- SrNi4As2 [R-3m]: r2SCAN real part of the dielectric function at 633 nm -4.1, imaginary part of the dielectric function at 633 nm 14
- CuPtPdTa [I-4m2, #119]: r2SCAN real part of the dielectric function at 633 nm 13, imaginary part of the dielectric function at 633 nm 20
- SnBaP [P4/nmm, #129]: r2SCAN+rVV10 real part of the dielectric function at 633 nm 4.0, imaginary part of the dielectric function at 633 nm 11
- AlIrFeMn [F-43m, #216]: r2SCAN real part of the dielectric function at 633 nm 7.3, imaginary part of the dielectric function at 633 nm 23
- BiPd9Ti2 [P4/mmm, #123]: r2SCAN real part of the dielectric function at 633 nm 4.5, imaginary part of the dielectric function at 633 nm 42
- Pd8Se2S [C2/m]: r2SCAN real part of the dielectric function at 633 nm -2.0, imaginary part of the dielectric function at 633 nm 20
- Al5InSr5 [P-6m2, #187]: r2SCAN real part of the dielectric function at 633 nm -0.54, imaginary part of the dielectric function at 633 nm 17
- Ru5VSc4 [P4/mmm, #123]: r2SCAN real part of the dielectric function at 633 nm 3.2, imaginary part of the dielectric function at 633 nm 22
- Sr5Si4 [C2/m, #12]: r2SCAN real part of the dielectric function at 633 nm 11, imaginary part of the dielectric function at 633 nm 11
- SnPd8Ge2 [C2/m, #12]: r2SCAN real part of the dielectric function at 633 nm -5.5, imaginary part of the dielectric function at 633 nm 16
- AlY5S4 [I4/m, #87]: r2SCAN real part of the dielectric function at 633 nm -1.2, imaginary part of the dielectric function at 633 nm 9.6
- Ca2Zn2Al [C2/m]: r2SCAN real part of the dielectric function at 633 nm -11, imaginary part of the dielectric function at 633 nm 14
- Sc6SbAs2S3 [C2/m, #12]: r2SCAN real part of the dielectric function at 633 nm 4.8, imaginary part of the dielectric function at 633 nm 7.4
- LaCo2SiP [I4mm]: r2SCAN real part of the dielectric function at 633 nm 3.3, imaginary part of the dielectric function at 633 nm 14
- CaGeBi [Cmcm, #63]: r2SCAN+rVV10 real part of the dielectric function at 633 nm -5.0, imaginary part of the dielectric function at 633 nm 14
- TiHfCSe [P-3m1, #164]: r2SCAN real part of the dielectric function at 633 nm 0.66, imaginary part of the dielectric function at 633 nm 13